DFT results

Crystal & Method & Energy of the broken-symmetry doublet relative to the quartet [kJ/mol] \\
\hline
gaseous RuHF4 & r²SCAN-D4//PBE0-D3(BJ) & 52.8 \\
gaseous IrHF5 & ωB97M(2)//PBE0-D3(BJ) & 48.6 \\